Computed values

4H-SiC, vacancy on the silicon sublattice, 4H polytype, charge -1, spin 3/2, on the hexagonal site of Si, about C3v symmetry, nucleus: Si with 4 C at 1.83 to 1.91 Å, 1.83 Å from the atom with the most spin, mean of 9 alike
functional: HSE06
remark: the isotropic part lacks core polarization
principal ²⁹Si hyperfine value (smallest in size): 8.48 MHz
principal ²⁹Si hyperfine value (middle in size): 9.04 MHz
principal ²⁹Si hyperfine value (largest in size): 9.28 MHz

Si, fluorine interstitial next to gold on a lattice site, charge -1, spin 1/2, about Cs symmetry, nucleus: Si with 4 Si at 2.36 Å, 3.8 Å from the atom with the most spin, mean of 2 alike
functional: HSE06
remark: sensitive to the k-mesh; rough, as it's sensitive to the k-mesh; the isotropic part lacks core polarization
principal ²⁹Si hyperfine value (smallest in size): -16.3 MHz
principal ²⁹Si hyperfine value (middle in size): -16.8 MHz
principal ²⁹Si hyperfine value (largest in size): -23.7 MHz

beta-Si3N4, gold interstitial, charge -2, spin 1/2, about Cs symmetry, nucleus: Si with 4 N at 1.74 to 1.79 Å, 2.92 Å from the atom with the most spin
functional: HSE06
remark: this charge is never the stable one; the isotropic part lacks core polarization
principal ²⁹Si hyperfine value (smallest in size): -9.57 MHz
principal ²⁹Si hyperfine value (middle in size): -9.60 MHz
principal ²⁹Si hyperfine value (largest in size): -11.7 MHz